Calculated properties

Formula	System	Method	Remark	Result
a-In-Ga-O (cation ratio In:Ga = 1:1)	O atom (bonded to 2 In and 2 Ga; 2.85 Å from the defect) at an O vacancy (charge +2; the missing O was bonded to 2 In and 1 Ga; nearest metals In at 2.2 Å, In at 2.4 Å, Ga at 2.8 Å, Ga at 3.1 Å and Ga at 3.4 Å)	HSE06 on r²SCAN geometries	such values missed their lab check; a learned potential made the glass; includes a lasting rearrangement of the glass	C_Q(¹⁷O) 3.85 MHz
amorphous phase of InGaZnO$_{4}$ (270 K/ps quench)	O atom (bonded to 1 In and 2 Zn; 3.49 Å from the defect) at interstitial H (charge +1; as a hydroxyl; nearest metals In at 2.4 Å, In at 2.6 Å, Zn at 2.8 Å, Zn at 2.8 Å and Ga at 2.8 Å)	HSE06 on r²SCAN geometries	such values missed their lab check; a learned potential made the glass	C_Q(¹⁷O) 2.58 MHz
In-Ga-Zn oxide (amorphous, 1:4:1 metal atomic ratio)	O atom (bonded to 3 Ga; 2.88 Å from the defect) at an O vacancy holding two H (charge +2; as one H on metal and a hydroxyl; the missing O was bonded to 1 In and 2 Ga; nearest metals Ga at 1.6 Å, Ga at 2.0 Å, In at 2.6 Å, Ga at 3.2 Å and Ga at 3.3 Å)	r²SCAN	such values missed their lab check; a learned potential made the glass	C_Q(¹⁷O) 4.68 MHz; EFG asymmetry parameter η 0.37
a-In-Ga-O (cation ratio In:Ga = 3:1)	O atom (bonded to 3 In; 3.71 Å from the defect) at interstitial H (charge -1; as a hydroxyl; nearest metals In at 2.7 Å, In at 2.7 Å, In at 2.7 Å, In at 2.8 Å and In at 2.9 Å)	HSE06 on r²SCAN geometries	such values missed their lab check; a learned potential made the glass; it may ionize in a larger cell; metals trap two of the electrons, and in HSE06 such forms are almost never as stable as charge +1	C_Q(¹⁷O) 5.13 MHz
amorphous In-Ga-Zn oxide (In:Ga:Zn = 1:3:2)	O atom (bonded to 1 Ga and 3 Zn; 3.16 Å from the defect) at an O vacancy (charge +2; the missing O was bonded to 1 In, 1 Ga and 1 Zn; nearest metals Zn at 2.4 Å, In at 2.5 Å, Ga at 2.8 Å, Zn at 3.1 Å and Zn at 3.3 Å)	LAK on r²SCAN geometries	such values missed their lab check; a learned potential made the glass	C_Q(¹⁷O) 2.69 MHz
a-In-Ga-O (cation ratio In:Ga = 1:5)	O atom (bonded to 3 Ga; 2.91 Å from the defect) at an O vacancy (charge +2; the missing O was bonded to 1 In and 2 Ga; nearest metals Ga at 2.0 Å, In at 2.4 Å, Ga at 2.5 Å, Ga at 3.4 Å and Ga at 3.7 Å)	LAK on r²SCAN geometries	such values missed their lab check; a learned potential made the glass; the structure isn't a minimum in HSE06; includes a lasting rearrangement of the glass	C_Q(¹⁷O) 5.66 MHz
In-Ga-Zn oxide (amorphous, 4:1:1 metal atomic ratio)	O atom (bonded to 3 In; 2.73 Å from the defect) at interstitial H (charge -1; as H on metal; nearest metals Zn at 1.7 Å, In at 2.1 Å, Ga at 2.2 Å, In at 3.2 Å and In at 3.7 Å)	HSE06 on r²SCAN geometries	such values missed their lab check; a learned potential made the glass; usually not the lowest form at this charge; includes a lasting rearrangement of the glass	C_Q(¹⁷O) 6.30 MHz
In-Ga-Zn oxide (amorphous, 3:1:2 metal atomic ratio)	O atom (bonded to 4 In at 2.13 to 2.45 Å), defect-free, quenched sample 1	LAK on r²SCAN geometries	such values missed their lab check; a learned potential made the glass	C_Q(¹⁷O) 2.93 MHz
amorphous In-Ga-Zn oxide (In:Ga:Zn = 5:1:3)	O atom (bonded to 3 In; 3.87 Å from the defect) at an O vacancy holding two H (charge 0; as two H on metals; the missing O was bonded to 3 In and 1 Zn; nearest metals In at 2.0 Å, In at 2.5 Å, Zn at 2.5 Å, In at 2.7 Å and In at 2.8 Å)	r²SCAN	such values missed their lab check; a learned potential made the glass; includes a lasting rearrangement of the glass	C_Q(¹⁷O) 3.93 MHz; EFG asymmetry parameter η 0.76
In-Ga-Zn oxide (amorphous, 1:2:1 metal atomic ratio)	O atom (bonded to 1 In, 2 Ga and 1 Zn; 3.79 Å from the defect) at interstitial H (charge -1; as a hydroxyl; nearest metals Zn at 2.5 Å, Zn at 2.5 Å, Zn at 2.5 Å, Ga at 3.2 Å and Ga at 3.2 Å)	r²SCAN	such values missed their lab check; a learned potential made the glass; metals trap two of the electrons, and in HSE06 such forms are almost never as stable as charge +1; includes a lasting rearrangement of the glass	C_Q(¹⁷O) 2.10 MHz; EFG asymmetry parameter η 0.60
In-Ga-Zn oxide (amorphous, 5:1:6 metal atomic ratio)	O atom (bonded to 1 In and 3 Zn; 3.96 Å from the defect) at interstitial H (charge +1; as a hydroxyl; nearest metals Zn at 2.3 Å, Zn at 2.5 Å, In at 2.5 Å, In at 2.7 Å and In at 2.9 Å)	HSE06 on r²SCAN geometries	such values missed their lab check; a learned potential made the glass	C_Q(¹⁷O) -1.65 MHz
amorphous In-Ga-Zn oxide (In:Ga:Zn = 2:2:1)	O atom (bonded to 1 In and 2 Ga; 2.63 Å from the defect) at interstitial H (charge -1; as H on metal; nearest metals In at 1.8 Å, In at 1.9 Å, Ga at 2.7 Å, Ga at 3.2 Å and In at 3.4 Å)	r²SCAN	such values missed their lab check; a learned potential made the glass; usually not the lowest form at this charge	C_Q(¹⁷O) 4.96 MHz; EFG asymmetry parameter η 0.57